Calculated properties

a mean-field microkinetic model on r2SCAN+rVV10//rev-vdW-DF2 (worse than guessing on published processes) gives thermal ALD, film: TiN, starting surface: TiN(100), mixed N/Ti termination, pulse sequence: TiBr4, (CH3)3CNH2 (doses: 10 Pa for 2 s then 100 Pa for 10 s, with 5 s purges) (remark: this model missed its lab check; the model lacks some of a nitride's states, so a lack of growth may be false; no growth of TiN; that may be false, as this functional puts deposition too far uphill) a net N atom uptake per ALD cycle at 100 °C of 0.00 atoms/nm², a net Ti atom uptake per ALD cycle at 100 °C of 0.00 atoms/nm², a net N atom uptake per ALD cycle at 200 °C of 0.00 atoms/nm², a net Ti atom uptake per ALD cycle at 200 °C of 0.00 atoms/nm², a net N atom uptake per ALD cycle at 300 °C of 0.00 atoms/nm² and a net Ti atom uptake per ALD cycle at 300 °C of 0.00 atoms/nm².